Si(100)-(2×1), with one OH and one H on each dimer, and every OH on the same side of the row, F atom (in F4S, which has no bond to the surface; bonded to S; one of 2 alike) of reacted SF6 (split into F4S (with no bond to the surface) and 2 × F (on Si)), coverage 0.85 per nm²; HSE06 ΔSCF on r²SCAN+rVV10 geometries (remark: not checked against measurements; other products may be lower; less sure, as electrons probably drifted into a level that the hole pulls down); F 1s CLS vs. S-bonded F in gas-phase SF₆: -2.14 eV
bare, unpassivated (0001) surface of the α polymorph of Al₂O₃, F atom (bonded to Al of the surface; one of 2 alike) of reacted SiF2 (split into Si (on O) and 2 × F (on Al)), surface coverage 0.73 nm⁻²; HSE06 ΔSCF on r²SCAN+rVV10 geometries (remark: not checked against measurements; other products may be lower); F 1s CLS vs. Si-bonded F in gas-phase SiF₂: -4.30 eV
CaF2 [Fm-3m], Na on Ca's site, charge -1, atom: F with 3 Ca at 2.30 Å and 1 Na at 2.43 Å, 2.4 Å from the defect; HSE06 ΔSCF on r²SCAN geometries (remark: such values missed their lab check, which had only other elements); F 1s core-level shift relative to the perfect crystal: -0.92 eV
(111)-oriented TiN with O on every N site of the next growth layer and H attached to one of every three such O atoms, F atom (bonded to Mo; F-Mo 1.84 Å) of intact adsorbed MoF6, surface coverage 1.08 nm⁻²; RPBE ΔSCF on r²SCAN+rVV10 geometries (remark: not checked against measurements; an idealized termination; may be in another magnetic state; a bond of the surface opens); F 1s CLS vs. Mo-bonded F in gas-phase MoF₆ (WF of the adsorbate-free surface added): -5.30 eV